Computed values

1. HCN on the (211) surface of iridium: rev-vdW-DF2 (remark: this method missed its lab check on binding energies) harmonic free energy of adsorption at 10 Pa (200 °C) -0.82 eV, harmonic free energy of adsorption at 10 Pa (300 °C) -0.58 eV, harmonic free energy of adsorption at 10 Pa (400 °C) -0.33 eV
2. InGaZnO4 with an amorphous structure, O atom (bonded to 1 In, 1 Ga and 2 Zn; to 1 In, 1 Ga and 1 Zn without the defect; 3.75 Å from the defect) at interstitial H (charge +1; as a hydroxyl; nearest metals Zn at 2.2 Å, Zn at 2.4 Å, In at 2.5 Å, Ga at 2.7 Å and Ga at 2.8 Å): DFT-r2SCAN (remark: not checked against measurements; a learned potential made the glass; without the cell's charged background, about 0.2 eV higher per unit of positive charge; with the core hole its sign may differ) initial-state O 1s binding-energy shift (relative to its element's mean in the defect-free film) 0.55 eV, initial-state O 1s binding-energy shift (relative to the same atom without the defect) 0.27 eV
3. cation–anion codoped Pca2₁ ZrO2 (Y on 3.12% of cation sites, F on 1.56% of anion sites), unstressed, disorder represented by a single Zr31YO63F quasirandom cell: DFT-r2SCAN (remark: not checked against measurements) mean optical permittivity 4.97
4. GeSi3 [#115], Ag atom occupying a Ge lattice site, atomically ordered alloy: DFT-r2SCAN (remark: may be far off, from a poor partition) Bader charge of the Ag atom (defect charge 0) -0.48 e